Simulation summary

bixbyite Sc₂O₃, defect pair of a zirconium-for-scandium substitution and a nitrogen-for-oxygen substitution, most stable configuration of each charge state by r²SCAN (remark: not checked against measurements) -> transition level above valence band (+1/0) 0.95 eV, pressure coefficient of the transition level's height above the valence band (+1/0) -3 meV/GPa, pressure coefficient of the transition level's depth below the conduction band (+1/0) 12 meV/GPa
Si–N bond rupture upon NH₃ attack on the silicon nitride model compound Si(NHSiH₃)₃-NH₂ in aqueous media, extra explicit waters: 3, etchant: 1 M, mechanism: associative by PBE0-D3(BJ)/SMD//B3LYP-D4 (remark: this method missed its lab check) -> Gibbs energy of the reactant complex relative to the separated reactants (25 °C) 17.4 kJ/mol, Gibbs energy of the first transition state relative to the separated reactants (Si-O forms and H transfer, 25 °C) 63.2 kJ/mol, Gibbs energy of the first intermediate relative to the separated reactants (adduct, 25 °C) 63.3 kJ/mol, Gibbs energy of the second transition state relative to the separated reactants (H transfer, 25 °C) 63.3 kJ/mol, Gibbs energy of the second intermediate relative to the separated reactants (adduct, 25 °C) 11.2 kJ/mol, Gibbs energy of the third transition state relative to the separated reactants (Si-N forms, 25 °C) 72.7 kJ/mol
reaction Zr(MeCp)(CH3)* → Zr(CH3)* + (MeCp)* on Si-terminated ZrSi2(021) (axes c < a < b) by harmonic transition-state theory on optB88-vdW//rev-vdW-DF2 (remark: the same calculation in rev-vdW-DF2 missed its lab check on barriers; no saddle was found on the path) -> log10 of the forward rate constant in s⁻¹ (200 °C) -3.1, log10 of the forward rate constant in s⁻¹ (300 °C) 0.1, log10 of the forward rate constant in s⁻¹ (400 °C) 2.5, log10 of the backward rate constant in s⁻¹ (300 °C, per site at unit coverages) 8.0
single Co adatom on the Al_0.75Cu_0.25 top layer of Al(111) by PBEsol (remark: the same calculation in r2SCAN+rVV10 missed its lab check on metal adatoms; the adatom is metastable, as it's lower once it enters or rearranges the surface; functionals disagree on its spin; the added element's arrangement is assumed) -> adsorption energy from the free atom (negative if bound) -4.178 eV
hydroxylated m-HfO₂(-111) with 2.3 terminal OH, 2.3 bridging OH and 2.3 H₂O per nm², Cl atom (bonded to Mo) of intact adsorbed MoO2Cl2, adsorbed at a surface density of 0.76 × 10¹⁴ per cm² by PBEsol ΔSCF on r2SCAN+rVV10 geometries (remark: not checked against measurements; a bond of the surface opens) -> core-level Cl 2p3/2 binding-energy shift (relative to Cl bonded to Mo in gaseous MoO2Cl2) -2.80 eV
vitreous Hf₂Si₂O₅N₂, reaction Hf-N + H2 → Hf-H + H-N of one molecule with one Hf-N bond, scissile bond 2.01 Å, one site picked for a low-lying TS, Hf reaction center bound to 3 O and 2 N, departing N bound to 4 Hf at 96°, 103° and 151° from the scissile bond by r2SCAN+rVV10 (remark: this method missed its lab check on reaction energies; a learned potential made the glass; other bonds change too; the search is unsure in glasses with a metal; the attacked bond doesn't fully break) -> reaction energy (from the free gas and the empty glass, negative if favourable) -0.27 eV
the reaction Hf(NH2)(HF)F* → Hf(NH2)F* + HF* on Hf/N-terminated HfN(100) by optB88-vdW//rev-vdW-DF2 (remark: the same calculation in rev-vdW-DF2 missed its lab check; freeing the products takes more than this barrier; a reactant or product has no intact minimum) -> activation barrier from the adsorbed reactant 0.24 eV
α-quartz SiO2(10-10) with 7.6 vicinal silanols per nm², ordered monolayer of the silanetriol C12H28O3Si (O-H* + R-Si(OH)3 → O-Si(OH)2R* + H2O, R = dodecyl), molecules packed at 3.82 per nm², 1 to a cell by rev-vdW-DF2 (remark: the silanes aren't cross-linked) -> number of gauche bonds in the tails 0 per cell, mean number of bonds to the surface 1 per molecule, bond length from the molecule's Si to the surface's O 1.71 Å
bare Ru(10-10), ordered monolayer of the carboxylic acid C13H26O2 (R-COOH → RCOO* + ½ H2, R = dodecyl) by r2SCAN+rVV10 on rev-vdW-DF2 geometries (remark: this kind of calculation missed its lab check) -> packing density with the lowest energy per molecule (out of 3.49 and 4.36) 4.36 molecules/nm²
initially bare Nb(110), after adsorbing 6.5 O per nm², removal of one surface atom as NbO2(g), 0.92 nm² cell by r2SCAN+rVV10 (remark: not checked against measurements; an upper bound) -> removal energy (at the easiest site found, with any ligands taken from the surface) 9.33 eV
metal-insulator-metal stack (monoclinic HfO₂(001), Ti₃AlC(001) electrodes), C atom (bonded to 6 Ti at 2.01 to 2.16 Å; 4.1 Å from the defect's centre; 2.0 Å into the electrode from the electrode's outer plane) at F on C's site (2.1 Å into the electrode from the electrode's outer plane) in a stack by PBEsol ΔSCF on r2SCAN geometries (remark: atoms' shifts narrowly missed their lab check; one small model of the interface; includes a wider rearrangement of the stack; the stack's own moments are left out) -> core-level C 1s binding energy (from the Fermi level, calibrated to one measured line) 282.44 eV, core-level C 1s binding-energy shift (relative to the mean line inside the electrode without the defect) 0.10 eV, initial-state part of the C 1s shift (relative to the mean line inside the electrode without the defect) 0.11 eV, final-state (screening) part of the C 1s shift (relative to the mean line inside the electrode without the defect) -0.01 eV
hydroxyl-terminated wurtzite ZnO(0001) with bridging OH at a surface density of 5.6 nm⁻², surface Zn atom (bonded to 3 O, and to F of the adsorbate; 1.5 Å below the adsorbate-free surface's top heavy atom) beside intact adsorbed BF3, adsorbed at a surface density of 0.92 × 10¹⁴ per cm² by HSE06 ΔSCF on r2SCAN+rVV10 geometries (remark: its lab check passed, but had no case like this; the slab has an unscreened polarization field; the slab's own field lowers the top's lines by roughly 0.2 eV against the substrate's; its calibration, in a metal, may not carry over; a bond of the surface opens) -> core-level Zn 2p3/2 binding energy (from the vacuum level of the adsorbate-free surface, calibrated to one measured line) 1024.51 eV
amorphous In-Zn mixed oxide with a molar In-to-Zn ratio of 1:2, In atom (bonded to 4 O; 3.66 Å from the defect) at an O vacancy with one H 2.5 Å away (charge -1; as H on metal; the missing O was bonded to 1 In and 3 Zn; the metals nearest to the vacant site are In at 1.6 Å, Zn at 1.8 Å, Zn at 1.8 Å, Zn at 2.1 Å and In at 3.4 Å) by HSE06 on r2SCAN geometries (remark: such values missed their lab check, which had only other elements; a learned potential made the glass; it may ionize in a larger cell; metals trap two of the electrons, and in HSE06 such forms are almost never as stable as charge +1) -> quadrupole coupling C_Q of ¹¹⁵In -278 MHz
rock salt AlN with As on 8.33% of the anion sites, stress-free, Al48N44As4 cell by r2SCAN+rVV10 (remark: this method missed its lab check) -> energy relative to the wurtzite phase 465.1 meV per formula unit
the aqueous equilibrium [SiO2(OH)2]²⁻ + C9H7NO ⇌ [SiO2(C9H6NO)(OH)]²⁻ + H2O, ligand, in any protonation state: 8-hydroxyquinolinate by LC-ωPBE-D3(BJ)/SMD//B3LYP-D4 with no outer waters (remark: not checked against measurements, and ωB97M-V/SMD's mean absolute error on binding constants is 9.3 log units) -> log10 of the equilibrium constant at 25 °C -2.7
diffusion of the O vacancy along the Σ3 (112)[1-10] symmetric tilt grain boundary in rock-salt MgO, defect charge +2 by HSE06 (remark: the same calculation in r2SCAN missed its lab check; no finite-size charge correction) -> migration barrier (along [1-10]) 1.48 eV, migration barrier (along [11-1]) 1.50 eV, migration barrier in the easiest direction minus the bulk's -0.69 eV
In_P in the vicinity of the Al₂O₃/InP(001) (In-terminated) interface, 1.1 Å into the InP from interface 2, the lower cation-terminated (001) face of InP against Al2O3, at a site bonded to 4 In by TASK (remark: one site in one model; includes a wider rearrangement of the stack; the same calculation in HSE06 missed its lab check) -> transition level above valence band of InP (+2/0) 0.71 eV, transition level above valence band of InP (0/-1) 1.00 eV, transition level above valence band of InP (-1/-2) 1.51 eV
reaction Co(CH₂CHCH₂)(CO)₃* → Co(CH₂CHCH)(CO)₃* + H* on Co/Si-terminated CoSi(100) precovered with 15.4 H per nm², 1.56 nm² surface supercell by optB88-vdW//rev-vdW-DF2 (remark: the same calculation in rev-vdW-DF2 missed its lab check on clean surfaces' barriers) -> energy of the transition state relative to the gas-phase reactant 0.06 eV, energy of the transition state less that on the clean surface, both relative to the gas 1.46 eV
gas-phase abstraction Ti(CH3CH(CH3)O)4 + CH3 → Ti(CH3CH(CH2)O)(CH3CH(CH3)O)3 + CH4 by ωB97M-V//ωB97X-D3(BJ) -> Eckart tunneling factor at the highest transition state (100 °C) 14, Eckart tunneling factor at the highest transition state (200 °C) 4.6, Eckart tunneling factor at the highest transition state (300 °C) 2.7, Eckart tunneling factor at the highest transition state (400 °C) 2.1
vanadium-doped β-Ga₂O₃ (C2/m) at a doping level of 6.3×10²⁰ cm⁻³ (1.67% of the gallium sites), neutral dopants periodically arranged on sites with 6-fold oxygen coordination, undoped lattice constants from r2SCAN, SOC omitted by TASK on r2SCAN geometries (remark: not checked against measurements) -> calculated mean energy of the third-lowest majority-spin impurity band in the gap (above the valence band edge) 3.47 eV, calculated bottom of the third-lowest majority-spin impurity band in the gap (above the valence band edge) 3.47 eV, calculated top of the third-lowest majority-spin impurity band in the gap (above the valence band edge) 3.47 eV, filling of the third-lowest majority-spin impurity band in the gap 0.0 %, share on V of the third-lowest majority-spin impurity band in the gap 89 %, share on V's neighbors of the third-lowest majority-spin impurity band in the gap 8 %
β-Si3N4(0001) with 6.0 NH2 and 6.0 NH per nm², band of the wag of CH2 bonded to C and N (mixed with the umbrella of CH3 bonded to C; 2 modes per cell) at the reacting site before the step N-Hf(NH2)(NEtMe)2* + NH3 → N-Hf(NH2)2(NEtMe)* + HNEtMe (earlier: Hf(NEtMe)4 binds at N-H and loses NEtMe as HNEtMe, then NH3 replaces the grafted group's NEtMe with NH2, releasing HNEtMe), 1.5 nm² cell by rev-vdW-DF2 (remark: such values missed their lab check in r2SCAN+rVV10) -> harmonic wavenumber (intensity-weighted mean) 1348 cm-1
cubic Y₂O₃, defect pair of hydrogen in an interstitial position and an aluminum-for-yttrium substitution, charge 0, spin 1/2, on the Y site with 6 O at a mean 2.28 Å, about C1 symmetry, nucleus: Al with 4 O at 1.85 to 1.89 Å, part of the defect, 4.0 Å from the atom with the most spin by DD-PBE0 on HSE06 geometries (remark: this charge is never the stable one; the isotropic part lacks core polarization) -> isotropic ²⁷Al hyperfine coupling a -0.53 MHz, axial ²⁷Al hyperfine coupling b (A∥ = a + 2b) 0.34 MHz
amorphous 1:1:4 indium-gallium-zinc oxide, O atom (bonded to 1 Ga and 2 Zn; to 1 Ga and 3 Zn without the defect; 2.70 Å from the defect) at an O vacancy holding one H (charge +1; as H on metal; the missing O was bonded to 2 Ga and 2 Zn; nearest metals Ga at 1.8 Å, Ga at 1.9 Å, Zn at 2.5 Å, Zn at 2.7 Å and Zn at 3.3 Å) by HSE06 on r2SCAN geometries (remark: such values missed their lab check; a learned potential made the glass; includes a lasting rearrangement of the glass) -> quadrupole coupling C_Q of ¹⁷O 4.69 MHz
Nb1 Si2 in P6₂22, B bound to the Si vacancy, B coordination: 7 Si + 5 Nb by r²SCAN -> Bader charge of B -0.76 e, Bader volume of B 11.9 Å³